Computed values

Compound & System & Functional & Remark & ¹⁷O quadrupolar coupling constant C_Q [MHz] & η (EFG) \\
\hline
amorphous indium gallium zinc oxide with an atomic ratio of In:Ga:Zn = 1:3:6 & O atom (bonded to 1 In and 3 Zn; 2.94 Å from the defect) at interstitial H (charge -1; as H on metal; nearest metals In at 1.8 Å, Zn at 1.9 Å, Zn at 2.5 Å, Zn at 3.0 Å and Zn at 3.0 Å) & r²SCAN & such values missed their lab check; a learned potential made the glass; usually not the lowest form at this charge & 1.98 & 0.85 \\